First-principles data

[r2SCAN] TiSnBa2O6 (No. 38), +0.5% [001] uniaxial strain: electron effective mass = 0.46 electron masses
[PBE+rVV10L] P2Se5 (No. 43), (100) biaxial strain, ε = +1.2%: electron effective mass = 0.52 electron masses
[PBEsol] ZrHf2SiO8 (No. 119), (001) biaxial strain, ε = -0.75%: electron effective mass = 0.57 electron masses
[LDA] SrCaZr2O6 (I-42m): electron effective mass = 0.91 electron masses
[PBE] ordered Hf0.75Zr0.25O2 (No. 121), (100) biaxial strain, ε = -2.4%: electron effective mass = 0.81 electron masses
[r2SCAN] Zn2CdS3 (No. 156), -3.6% [1-100] uniaxial strain: electron effective mass = 0.19 electron masses
[r2SCAN] AlScLa2O6 (No. 123), at a pressure of 6 GPa: electron effective mass = 0.58 electron masses
[PBEsol] Na6AsPS4Se4 (P1), +0.5% biaxial strain in the (001) plane: electron effective mass = 0.50 electron masses
[LDA] ordered PbS0.75Te0.25 (No. 8) (remark: doubtful): electron effective mass = 0.45 electron masses
[PBE] ordered Ge1.5Si1.5N4 (No. 174), (0001) biaxial strain, ε = +0.5%: electron effective mass = 0.36 electron masses
[PBE] ordered Ga0.4Al0.6P0.4As0.6 (No. 44), -3% (100) biaxial strain, out-of-plane dimension fixed: electron effective mass = 0.34 electron masses
[PBE] ordered WS1.75Se0.25 (No. 156), at a pressure of 2 GPa: electron effective mass = 0.50 electron masses
[PBE] Zn4Cd2S3Te3 (No. 8), (001) biaxial strain, ε = +1%: electron effective mass = 0.09 electron masses
[LDA] TlNaO (No. 186), (0001) biaxial strain, ε = +0.5%: electron effective mass = 0.25 electron masses
[PBE+D3] CsKPb2Br6 (P4/mmm): electron effective mass = 0.19 electron masses
[MS2] ordered YGa0.5In0.5N2 (No. 119), in the unit cell of Y2ScInN4: electron effective mass = 0.16 electron masses
[PBEsol] ordered AlP0.25As0.75 (No. 25), (001) biaxial strain, ε = +3%: electron effective mass = 0.35 electron masses
[PBEsol] ordered In0.5Ga0.5P0.5As0.5 (No. 24), -1.5% [010] uniaxial strain: electron effective mass = 0.03 electron masses
[optB88-vdW] ordered ZrGe0.5Si0.5O4 (No. 65): electron effective mass = 0.42 electron masses
[WC] ordered Ta1.5Nb0.5O5 (No. 38): electron effective mass = 0.86 electron masses
[GFN1-xTB (tight binding)] B3N2P (No. 44), +0.8% [100] uniaxial strain: electron effective mass = 0.65 electron masses
[non-SCC DFTB+LJ (tight binding)] BN (No. 194): electron effective mass = 0.61 electron masses
[PBEsol+D3(BJ)] AlAgSSe (No. 9), (010) biaxial strain, ε = +1.5%: electron effective mass = 0.17 electron masses
[PBE] AlGaInN3 (No. 156), (0001) biaxial strain, ε = +2.25%: electron effective mass = 0.14 electron masses
[PBE] ordered Ca0.5Sr0.5SnO3 (No. 225): electron effective mass = 0.20 electron masses
[PBEsol] BiCu4LiO4 (No. 5): electron effective mass = 0.94 electron masses
[mBJ] Sn2SSe3 (P3m1), -2.25% biaxial strain in the (0001) plane, other dimensions held: electron effective mass = 0.33 electron masses
[GFN1-xTB (tight binding)] ordered Sn0.5Ge0.5Si2N4 (No. 6) (remark: doubtful): electron effective mass = 1.64 electron masses
[r2SCAN+D3(BJ)] ZnSc2SiO6 (I4/m): electron effective mass = 1.35 electron masses
[MS2] CuBiOCl2 (Cmcm) (remark: doubtful: the gap is so narrow that the bands may be inverted): electron effective mass = 0.40 electron masses
[rev-vdW-DF2] BaO (P4/nmm): electron effective mass = 0.38 electron masses; vs experimental value: BaO (phase not stated): electron mass 0.59 m_e (600 K, Hall mobility)
[GLLB-SC] Al3As2PO12 (C2): electron effective mass = 0.75 electron masses